Computed values

ZnBe₂Te₃ [Cmc2₁] by r2SCAN+rVV10 -> density ρ 5.34 g/cm^3, E_hull (compound itself excluded from the hull) 10 meV per atom, cohesion energy 3.30 eV atom⁻¹
Tl3AsO3 [R3m] by r2SCAN+rVV10 -> magnetic moment 0.00 μB/atom
MoOF4 [P21/c] by GW (G0W0 from r2SCAN) -> theoretical band gap 7.47 eV
(NH₄)₃MgZn₄In₂F₁₅ [C2], (11-1) face by r2SCAN -> surface energy γ 0.39 J/m²
BaSrAlTaO6 [P4/nmm], (211) surface by r2SCAN -> surface energy γ 1.29 J/m²
LiAlC [Pnma] by TASK -> theoretical E_g^dir − E_g (TASK) 0.00 eV
MgInGaS₄ [P4₁22], (211) face by r2SCAN+rVV10 -> surface energy γ 0.65 J/m²
CaZnHf₂O₆ [R-3] by HSE06 -> theoretical direct gap E_g^dir 6.09 eV
In(OH)₂F [P2₁], (001) face by HSE06, as a correction to r2SCAN+rVV10 -> ionization energy (HSE06) 10.04 eV, HSE06 electron affinity of the most stable surface 5.58 eV
Zr₂VRe₃ [R-3m], (01-15) face by r2SCAN -> work function 4.13 eV
Nb₆Ni₈Sn₉ [F-43m] by r2SCAN -> magnetic moment 0.00 μB/atom
PbCu₁₆Cd₈Si₇Te₈S₂₄ [Cm] by r2SCANh -> E_f -0.53 eV atom⁻¹
Sc₅Co₄Ni₄Si₂ [I4₁/a] by r2SCAN -> modulus of rigidity (G) 67 GPa, Young's modulus 175 GPa
VS₂ [P-62c] by r2SCAN+rVV10 -> cell volume per atom 18.3 Å³ per atom
Sc₃C₂ [Fddd], (115) face by PBEsol -> surface energy γ 1.52 J/m²
TlBiO3 [Pcca] by r2SCAN+rVV10 -> E_f -1.04 eV atom⁻¹
Ba₂CaB₂N₄ [R-3m], (10-14) face by r2SCAN+rVV10 (remark: may be polar) -> surface energy γ 1.10 J/m²
CaMgAl2Si2N6 [Pc] by r2SCAN -> K_0 187 GPa
BaYPd₄Ge₂Si₂ [P4/mmm] by r2SCAN -> modulus of rigidity (G) 34 GPa, Young's modulus 90 GPa
Fe₃B₂ [P4/mbm] by r2SCAN -> maximum local magnetic moment 2.67 Bohr magnetons, magnetization 1.90 T, absolute spin polarisation at the Fermi level 32 %, lowest energy among non-FM spin configurations, referenced to FM 125 meV per magnetic atom
bazzite (Be₃Sc₂Si₆O₁₈) by PBEsol -> density ρ 2.61 g/cm^3, E_hull (compound itself excluded from the hull) 4 meV per atom [experimental value: density 2.8 g/cm³ (bazzite)]
La₄ScN₅ [C2/m] by r2SCAN -> magnetic moment 0.00 μB/atom
Ce2GeSi [P21/m] by r2SCAN -> cell volume per atom 25.1 Å³ per atom
Cs₄ZnSe₃ [P2₁3] by r2SCAN+rVV10 -> magnetic moment 0.00 μB/atom
ordered In₀.₂₅Al₀.₇₅N [I-42m], (110) face by r2SCAN -> surface energy γ 2.21 J/m²
Sr₅CaSi₂O₁₀ [P4cc], (102) face by r2SCAN -> r²SCAN adsorption energy E_ads of molecularly adsorbed H₂ -0.19 eV
Mg4TeSe3 [R-3m] by r2SCAN -> theoretical direct gap E_g^dir 1.91 eV
Ti4Re3Pd [P4/mmm], (201) surface by r2SCAN -> work function 4.23 eV
MgPdTeO₆ [Pnc2] by r2SCAN -> E_f -1.31 eV atom⁻¹
Zr₂Fe₂GeSi [Pmn2₁], (021) face by r2SCAN -> surface energy γ 2.36 J/m²
LiBeNbO₃ [P3m1] by r2SCAN -> modulus of rigidity (G) 122 GPa, Young's modulus 298 GPa
Cu₄Al₂₀TeS₃₁ [P1] by derived from HSE06, and from the study of doping limits (r2SCAN+rVV10, against HSE06's band edges) -> separation of the n-type and p-type Fermi-level pinning energies 0.96 eV